Calculated properties

SrV(PO4)2 [C2/m] | r2SCAN+U | quadrupole coupling size (V) 6.98 MHz | highest NQR line (V) 1.34 MHz | field gradient Vzz (P) -2.92 ×10²¹ V/m² | field gradient's asymmetry (P) 0.73